Calculated properties

DFT (PBEsol) run on CsO in No. 71, uniaxially strained by +2% along [001] finished: longest distance from Cs to its first shell of neighbours = 3.107 Å, mean transverse strain = -0.470 %